Compound; Symmetry; Method; Remark; Result
ZnGd₂Sb₄; P4̄m2, No. 115; r2SCAN+rVV10; -; electronic density of states N(EF) with SO coupling 0.31 per eV per atom
IrNb₂S₆; C2/m, No. 12; r2SCAN+rVV10; -; "electronic density of states N(EF) with SO coupling 0.16 per eV per atom; SOC-corrected cohesive energy 5.23 eV atom⁻¹"
WB₂ (tungsten diboride); Pmmn, No. 59; r²SCAN; -; "electronic density of states N(EF) with SO coupling 0.13 per eV per atom; SOC-corrected cohesive energy 7.01 eV atom⁻¹"
Pt₃MgY₂Si₄; P4̄m2, No. 115; r²SCAN; -; "electronic density of states N(EF) with SO coupling 0.27 per eV per atom; SOC-corrected cohesive energy 5.42 eV atom⁻¹"
GaHg₂CuTe₄; I4̄2m, No. 121; r2SCAN+rVV10; -; electronic density of states N(EF) with SO coupling 0.007 per eV per atom
PtCo₂Se₄; Fd3̄m, No. 227; r²SCAN; -; electronic density of states N(EF) with SO coupling 0.42 per eV per atom
Au₄Y₃Ca; R3̄m, No. 166; r²SCAN; -; electronic density of states N(EF) with SO coupling 0.46 per eV per atom
CuRhHfMg; F4̄3m, No. 216; r²SCAN; -; "electronic density of states N(EF) with SO coupling 0.63 per eV per atom; SOC-corrected cohesive energy 4.68 eV atom⁻¹"
CoUB₄; Pbam, No. 55; r²SCAN; -; electronic density of states N(EF) with SO coupling 0.44 per eV per atom
Ir₂Ni₅Fe₅; C2/m, No. 12; r²SCAN; -; "electronic density of states N(EF) with SO coupling 0.68 per eV per atom; SOC-corrected cohesive energy 4.96 eV atom⁻¹"
AuRuY₂; P4/mmm, No. 123; r²SCAN; -; electronic density of states N(EF) with SO coupling 0.49 per eV per atom
La₄AsTe₇; P4̄m2, No. 115; r2SCAN+rVV10; -; electronic density of states N(EF) with SO coupling 0.15 per eV per atom
SnRhY₂Si; C2/m, No. 12; r²SCAN; -; electronic density of states N(EF) with SO coupling 0.52 per eV per atom
AuPt₅Fe₄; P4/mmm, No. 123; r²SCAN; -; electronic density of states N(EF) with SO coupling 0.63 per eV per atom
AlAu₄Ca₂Si₃; P4̄m2, No. 115; r²SCAN; -; electronic density of states N(EF) with SO coupling 0.33 per eV per atom
Li2Cu2NpTe4; C2/m; r2SCAN+rVV10; -; electronic density of states N(EF) with SO coupling 0.34 per eV per atom
Al₈Ir₂Mn; Immm, No. 71; r²SCAN; -; "electronic density of states N(EF) with SO coupling 0.15 per eV per atom; SOC-corrected cohesive energy 4.64 eV atom⁻¹"
pyrite-type palladium diantimonide; -; r²SCAN; -; electronic density of states N(EF) with SO coupling 0.29 per eV per atom
Sn₄SbTe₇; P3̄m1, No. 164; r2SCAN+rVV10; -; electronic density of states N(EF) with SO coupling 0.45 per eV per atom
Ir₃La₆O; Cmc2₁, No. 36; r²SCAN; -; "electronic density of states N(EF) with SO coupling 0.63 per eV per atom; SOC-corrected cohesive energy 5.68 eV atom⁻¹"
CrPoCl; Pmmn, No. 59; r2SCAN+rVV10; -; electronic density of states N(EF) with SO coupling 0.28 per eV per atom
WMn2; P63/mmc; r²SCAN; -; "electronic density of states N(EF) with SO coupling 0.73 per eV per atom; SOC-corrected cohesive energy 4.58 eV atom⁻¹"
NpCoGe; P-1; r²SCAN; -; electronic density of states N(EF) with SO coupling 0.79 per eV per atom
SnNi₂Sc₂; Immm, No. 71; r²SCAN; -; electronic density of states N(EF) with SO coupling 0.61 per eV per atom
IrPt₂S₆; C2/m, No. 12; r2SCAN+rVV10; -; "electronic density of states N(EF) with SO coupling 0.44 per eV per atom; SOC-corrected cohesive energy 4.44 eV atom⁻¹"
Sn₆Mn₆Ho; P6/mmm, No. 191; r²SCAN; 4f levels left out; electronic density of states N(EF) with SO coupling 0.52 per eV per atom
IrHf₂Ge₂; C2/m, No. 12; r²SCAN; -; electronic density of states N(EF) with SO coupling 0.43 per eV per atom
Sr4N2I; R-3m; r2SCAN+rVV10; -; electronic density of states N(EF) with SO coupling 0.13 per eV per atom
In₄Au₃; C2/m, No. 12; r²SCAN; -; electronic density of states N(EF) with SO coupling 0.34 per eV per atom
Sn₄IrNi₂; C2/m, No. 12; r²SCAN; -; electronic density of states N(EF) with SO coupling 0.47 per eV per atom
Ta2Rh9Cu; P4/mmm; r²SCAN; -; "electronic density of states N(EF) with SO coupling 0.86 per eV per atom; SOC-corrected cohesive energy 5.92 eV atom⁻¹"
BiAg₂Pd; F4̄3m, No. 216; r²SCAN; -; electronic density of states N(EF) with SO coupling 0.31 per eV per atom